DFT results

1. InGaZnO$_4$ with an amorphous structure, In atom (bonded to 5 O; 3.24 Å from the defect) at an O vacancy holding one H (charge +1; as H on metal; the missing O was bonded to 2 Ga and 1 Zn; nearest metals Ga at 1.8 Å, Zn at 2.0 Å, Ga at 2.8 Å, In at 2.9 Å and In at 3.4 Å): DFT (r2SCAN) (remark: such values missed their lab check, which had only other elements; a learned potential made the glass; includes a lasting rearrangement of the glass; the sign means little, as η is near 1) ¹¹⁵In nuclear quadrupole coupling constant (C_Q) 228 MHz, asymmetry parameter of the nuclear quadrupole interaction 0.96